Computed values

| formula | space group | method | result |
|---|---|---|---|
| TlFe2Cl8 | C2/m | r2SCAN+U+rVV10 | effective electron mass at 5° to the c direction 2.6 m0; me* at 5° from the (100) plane normal 13 m0; electron m* (∥ b) 20 m0 |
| CeZn3As3 | #40 | DFT (r2SCAN) | E(VB) − E(VB−1) in the spin channel of the valence-band maximum 0.00 eV |
| ordered LaPd2Ga0.5Al1.5 | #115 | DFT (r2SCAN) | imaginary part of the interband dielectric function at 3 eV 5.4; imaginary part of the interband dielectric function at 5 eV 6.1 |
| YHf2Ga2 | #127 | DFT (r2SCAN) | bandgap calculated with spin–orbit coupling (SOC) 0.00 eV |
| Sr2OBrCl | #12 | r2SCAN+rVV10 | nearest-neighbour Sr–O distance 2.24 Å; nearest-neighbour Sr–Cl distance 2.87 Å; nearest-neighbour Sr–Br distance 3.30 Å |
| FeAl2Se3S | P1 | hybrid DFT (HSE06) | calculated band gap Eg 2.91 eV |
| RbNaZrBr6 | #163 | r2SCAN+rVV10 | splitting of the top two valence bands 0.00 eV |
| La5Co3 | #2 | DFT (r2SCAN) | log-log slope of magnetic moment versus volume 2.16; B 36.8 GPa |